| crystal | space group | system | method | remark | mean electron effective mass [m_e] |
|---|---|---|---|---|---|
| PbSSeSn | Pm | - | GAM | - | 0.21 |
| S2SeTe3Zn6 | Cm | - | PBEsol | - | 0.11 |
| S4SnTe | C2/m | free-standing 2D crystal, 5 layers | LDA | - | 0.37 |
| Ag2AlGaTe4 | P21 | - | r2SCAN | - | 0.13 |
| demicheleite-(Cl) (BiClS) | - | - | r2SCAN+D4 | - | 0.64 |
| Ga2Se4Te | C2/m | - | LDA | doubtful | 0.35 |
| P2PdSi3 | P1 | - | HSE06 | - | 0.19 |
| Ga2In2Se3Te | Pm | - | AK13 | - | 0.26 |
| Rb2TiBr2Cl4 | I4/mmm | - | LDA | doubtful | 1.54 |
| GeP4SiZn2 | I-4 | - | PBEsol | - | 0.48 |
| ordered GeSe0.5Te0.5 | Pmc2_1 | - | mBEEF | - | 0.25 |
| In3Ga3P2As4 | Pm | - | r2SCAN | - | 0.05 |
| ordered AlP0.8Sb0.2 | Cm | - | r2SCAN+SOC | doubtful | 0.33 |
| CaTiPbO5 | P-1 | - | r2SCAN | - | 0.46 |
| LaSiO3F | P-62m | - | PBEsol | - | 0.50 |
| ClOSc | Pmmn | - | SG4 | - | 1.74 |
| ClI2Rh | C2/m | free-standing 2D crystal, 2 layers | rVV10 | - | 1.53 |
| BrHIY | P-3m1 | free-standing 2D crystal, 2 layers | rVV10 | - | 1.37 |
| HfGeO4 | I41/amd | - | HSE12s | - | 0.46 |
| As4BaCd2Cs4Sr | I-42m | - | PBEsol | - | 0.14 |
| Ga2O7Si2 | C2/m | - | r2SCAN | - | 0.40 |
| Ba3SrS2H4 | Cm | - | r2SCAN | doubtful | 0.71 |
| CuO4S | P2_1/m | free-standing 2D crystal, 1 layer | HISS | not the ground state; doubtful | 3.55 |
| Cs2PbF2Cl2 | I4/mmm | - | r2SCAN+SOC | - | 0.68 |
| AgAlSe2SiTe2 | C2 | - | WC | doubtful | 0.19 |
| Hg3S2Se2Te2Zn3 | Cm | - | r2SCAN | - | 0.06 |
| Hg4STe6Zn3 | Cm | - | r2SCAN | doubtful: the gap is so narrow that the bands may be inverted | 0.03 |
| Mg2Cd3S4Te | R3m | - | PBEsol | - | 0.15 |
| I6MgPb2 | C2/m | - | SCAN+rVV10 | - | 0.42 |
| GaN6Sc5 | C2/m | - | LDA | doubtful | 0.28 |
| Al3As2GaSb2 | Cmm2 | - | PBEsol | doubtful | 0.12 |
| Hf2Zr3S7Se3 | Cm | sheet, 2 layers | rVV10 | doubtful | 0.49 |